Simulation summary

At the HSE12s level, WIrCo2 (Ama2) shows a DOS near EF (about ±0.4 eV) of 0.377 states/eV per atom, a spin polarization around the Fermi energy of 29.05 % and a largest on-site spin moment of 2.075 μ_B.

According to LAK, SrPd6Sb4 (P-6m2) has a DOS near EF (about ±0.4 eV) of 0.426 states/eV per atom.

At the GGA-PBEsol level, a neutral In-on-Zr antisite (14-fold site) in Zr6MnIn2 (P-62m) (27-atom cell) shows a DOS near EF (about ±0.4 eV) of 1.036 states/eV per atom.

According to HSE, Co substituting for Ni (9-fold site) in MgScNi (P31m) (1 in 9) has a DOS near EF (about ±0.4 eV) of 0.609 states/eV per atom.

At the GGA-PBEsol level, an Ag_Cu center in ZrCuGeAs (P4/nmm) (1 in every 8 substituted) shows a DOS near EF (about ±0.4 eV) of 0.188 states/eV per atom.

At the DFT-LDA level, Ta2AlC MAX phase shows a DOS near EF (about ±0.4 eV) of 0.314 states/eV per atom.

At the HSE level, a Bi_Si center (next to 4 Si and 4 Zr) in zirconium disilicide (C2/c) (1 in every 20 substituted) shows a DOS near EF (about ±0.4 eV) of 0.276 states/eV per atom.

According to GGA-PBEsol, HfRh4NiZn2 (P4/mmm) has a DOS near EF (about ±0.4 eV) of 0.722 states/eV per atom, a spin polarization around the Fermi energy of -26.88 % and a largest on-site spin moment of 0.875 μ_B.